When an O atom (bonded to 1 In and 2 Ga; 2.70 Å from the defect) at interstitial H (charge -1; as a hydroxyl; nearest metals Ga at 2.4 Å, In at 2.6 Å, In at 2.8 Å, Ga at 2.8 Å and In at 2.8 Å) in low-density a-InGaZnO₄ (ρ = 5.53 g/cm³) is calculated with r2SCAN (remark: such values missed their lab check; a learned potential made the glass; the structure isn't a minimum in HSE06; metals trap two of the electrons, and in HSE06 such forms are almost never as stable as charge +1; includes a lasting rearrangement of the glass), the ¹⁷O quadrupolar coupling constant C_Q is 5.72 MHz and the η_Q is 0.28.